DFT results

orthorhombic SiB₂O₅ in Pbam was studied in diffusion Monte Carlo on cohesion (with LDA's fixed nodes), where its DMC cohesive energy equals 6.47 eV per atom.

Within diffusion Monte Carlo on cohesion (with LDA's fixed nodes), Ca2MgO3 in P-3m1 is found to have a DMC cohesive energy of 5.28 eV per atom.

Within diffusion Monte Carlo on cohesion (with LDA's fixed nodes), monoclinic MgAl₂Se₄ (magnesium aluminum selenide) in Pm is found to have a DMC cohesive energy of 3.80 eV per atom.

Within diffusion Monte Carlo on cohesion (with LDA's fixed nodes), rhombohedral B₂O₃ in R3̄c is found to have a DMC cohesive energy of 6.69 eV per atom. When B2O3 (phase not stated) is measured, the cohesive energy is 3145.7 kJ/mol (298 K, standard enthalpy of atomisation).